First-principles data

Compound; Symmetry; Case; Theory; Calculated band gap Eg [eV]
Ca₄Ir₀.₂₅Pd₀.₇₅O₆; R3̄c, no. 167; statistically disordered mixed crystal; HSE06; 1.6
Ni₁.₅Mg₀.₅GeO₄; Fd3̄m, no. 227; statistically disordered mixed crystal; HSE06; 4.1